Cmc21 Si2N2O(100) on P42/mnm ZnF2(101) | r2SCAN+rVV10 | work of separation (WoS) 2.26 J/m^2 | dipole-induced potential shift at the interface -0.83 eV
ZrB₁₂(111) [Fm3̄m]/V₅Si₃(101) [I4/mcm] stack | r2SCAN+rVV10 (remark: the work of separation and contact potential missed their lab checks) | work of separation (WoS) 4.90 J/m^2 | work function of the film minus that of the substrate 1.64 eV